## Na2ScPS4 (space group P2/m)
DFT-PBEsol results
lowest zone-centre optic mode frequency (negative when imaginary): -166.1 1/cm
direction-averaged optical dielectric constant: 9.376
directionally averaged long-wavelength refractive index: 3.062

## Ti2CoIn (space group F-43m)
DFT (LDA) results
volume: 14.8 Å³ per atom

## Cu3Co4Ge2 (space group P-3m1)
DFT-HSE06 results
remark: doubtful
volume: 13.0 Å³ per atom

## triclinic Bi2Cs2O5 (space group P1)
BEEF-vdW results
remark: doubtful
harmonic mean of the directional hole effective masses: 2.544 mₑ

## tetragonal Be2BaAs2 (space group I4/mmm)
DFT-PBEsol results
arithmetic mean of the Voigt and Reuss shear moduli: 41.47 GPa
aggregate Young's modulus Y (VRH): 102.3 GPa
C11: 142.6 GPa
C12: 17.45 GPa
C13: 38.42 GPa
C33: 104.3 GPa

## tetragonal Pb2CsF5 (space group I4/mmm), -0.8% uniaxial strain along [100]
DFT-r2SCAN results
calculated Eg^dir: 4.170 eV

## monoclinic Pb4SrBaTe6 (space group C2/m), -3.6% uniaxial strain along [010]
DFT-r2SCAN results
remark: without LO-TO splitting
highest optical phonon frequency at Γ: 141 1/cm

## tetragonal Pd5AuAs (space group P4/mmm)
DFT-HSE06 results
calculated band-gap energy: 0.00 eV